{"formula": "adsorbed SiH2Cl on the silicon-terminated (110) surface of Mo3Si already bearing 3.7 N(CH3)2 per square nanometer", "case": "simulation cell of 1.35 nm² in the surface plane", "xc": "rev-vdW-DF2", "remark": "the layer rearranges into a higher form than its reference, and a lower one may exist; the search may have missed a lower arrangement of the layer", "minimum adsorbate–surface Si–Mo distance [Å]": 2.49, "shortest bond from adsorbate Si to surface Si [Å]": 2.70, "minimum adsorbate–surface H–Mo distance [Å]": 1.86, "largest Si-H bond length inside the adsorbate [Å]": 1.68, "Si–Cl bond length in the adsorbate [Å]": 2.17}
{"formula": "clean TiN(100) surface", "case": "C atom (in C4H10N; bonded to N and 3 C) of the adsorbed product of the step SiH2(NHtBu)2 → SiH2(NHtBu)* + NHtBu*, surface coverage 0.86 nm⁻²", "xc": "r2SCAN ΔSCF on r2SCAN+rVV10 geometries", "remark": "not checked against measurements; the program warned about the relaxation's electronic state; the product may have lower forms", "initial-state part of the C 1s shift (relative to C bonded to N and 3 C in gaseous SiH2(NHtBu)2, after adding the adsorbate-free surface's work function) [eV]": -0.02}
{"formula": "otherwise H-covered Si(001)-2×1", "case": "band of the Si-Ge stretch of GeH3 bonded to Si (mixed with the motion of the slab's own bonds; one mode per cell) at the reacting site after the step Ge2H6(g) → GeH3* + GeH3* (at the two atoms of one dimer (bare Si and bare Ge)), 2.4 nm² cell", "xc": "r2SCAN+rVV10", "remark": "the product may have lower forms; less sure, as it couples to atoms that were held", "relative weight of the specified vibration in the band [%]": 63}
{"formula": "Ca/Si co-substituted wurtzite GaN with cation-site fractions of 8.33% Ca and 8.33% Si", "case": "(0001) film, biaxial strain ε = 0%, one Ga40Ca4Si4N48 quasirandom cell, lowest-lying unconstrained +P to −P path found, 48 f.u.", "xc": "r2SCAN+rVV10", "remark": "not checked against measurements", "energy barrier for polarization reversal [meV per formula unit]": 99.9}
{"formula": "exchange reaction InCl3(g) + BBr3(g) → InBrCl2(g) + BBr2Cl(g)", "xc": "ωB97M-V//ωB97X-D3(BJ)", "remark": "not checked against measurements", "molar reaction enthalpy Δ_rH at T = 298 K [kJ/mol]": -30.4, "ΔG of reaction at 100 °C and 1 bar [kJ/mol]": -36.5, "ΔG of reaction at 200 °C and 1 bar [kJ/mol]": -38.0, "ΔG of reaction at 300 °C and 1 bar [kJ/mol]": -39.6, "ΔG of reaction at 400 °C and 1 bar [kJ/mol]": -41.1}
{"formula": "corundum (Al2O3)", "case": "magnesium substituting for aluminum complexed with magnesium substituting for aluminum, charge +1, spin 3/2, about C1 symmetry, nucleus: O with 4 Al at 1.87 to 2.04 Å, 2.49 Å from the atom with the most spin", "xc": "HSE06", "remark": "the ground state is unsure", "p contribution to the site's PAW-sphere spin magnetisation [electrons]": 0.144}
{"formula": "hexagonal GaN", "case": "scandium substituting for gallium complexed with a native nitrogen interstitial, charge -1, C1 symmetry, local vibrational mode: the 2nd highest of 5", "xc": "PBEsol at r2SCAN's lattice", "remark": "the structure may be metastable in r2SCAN", "wave number within the harmonic approximation [cm-1]": 801}
{"formula": "α-quartz GeO2", "sg": "P3121", "case": "Hf on Ge's site next to a vacancy of Ge, charge -1, spin 1/2, about C1 symmetry, nucleus: Hf with 6 O at 1.97 to 2.57 Å, part of the defect, 2.57 Å from the atom with the most spin", "xc": "r2SCAN on HSE06 geometries", "remark": "the isotropic part lacks core polarization", "A_iso(¹⁷⁷Hf) [MHz]": -5.48, "¹⁷⁷Hf anisotropic hyperfine parameter b (A∥ = a + 2b) [MHz]": -0.32}